Calculated properties

Compound	System	Functional	Remark	C_Q(⁶⁷Zn) [MHz]
amorphous Ga-Zn-O with Ga:Zn = 1:5	Zn atom (bonded to 4 O; 3.96 Å from the defect) at an O vacancy (charge 0; the missing O was bonded to 1 Ga and 2 Zn; nearest metals Zn at 1.6 Å, Zn at 1.6 Å, Ga at 2.4 Å, Zn at 2.7 Å and Zn at 2.8 Å)	HSE06 on r²SCAN geometries	such values missed their lab check; a learned potential made the glass	23.1